Simulation summary

[MS0] trigonal WMoPtAl9 (No. 149): electronic density of states near the Fermi level (within about 0.4 eV) = 0.351 states/eV per atom